[ωB97M-V//ωB97X-D3(BJ)] gas-phase ion-pair formation e⁻ + Ru(EtCp)Me(CO)2 → Ru(EtCp)(CO)2⁺ (rearranged) + CH3⁻ + e⁻ (remark: not checked against measurements): thermochemical threshold energy at 0 K = 8.82 eV
[PBEsol + defect scattering theory] Mo3Al [Pm-3n, cubic], off-center N on the Al site (remark: not checked against measurements): residual resistivity in the dilute limit = 27.8 μΩ cm per at.%
[harmonic transition-state theory on RPBE//rev-vdW-DF2] dissociation of SiIN(C(CH3)(NCH3))(CH3)* into Me-amd* and SiI* on Ni/Si-terminated NiSi(111), Me-amd: N,N'-dimethylacetamidinate (remark: the surface itself rearranges; a lower path, on which other bonds change too, may exist): log10 of the forward rate constant in s⁻¹ (200 °C) = 6.2, log10 of the forward rate constant in s⁻¹ (300 °C) = 7.2, log10 of the forward rate constant in s⁻¹ (400 °C) = 8.0, log10 of the backward rate constant in s⁻¹ (300 °C, per site at unit coverages) = -0.1
[r2SCAN-D4//ωB97X-D3(BJ)] gas-phase dissociative electron attachment e⁻ + AuMe(CNMe) → Au(CNMe)⁻ (as loosely held pieces) + CH3, CNMe: methyl isocyanide (remark: not checked against measurements): thermochemical threshold energy at 0 K = 1.83 eV